Sb substituting for Si at the coincidence interface of Pnma NiSi(010) with two sheets of graphene (substituting for Si 1.4 Å from the interface plane, one solute atom per 1.13 nm², matched at 4:21 surface cells, rotated by 12.6°, graphene strained by 2.4% and 1%) was studied in r2SCAN+rVV10 (remark: not checked against measurements; an idealized interface, with no sites tried inside the graphene), where its segregation energy relative to a substitutional site in bulk NiSi (negative = favorable segregation) equals -1.66 eV.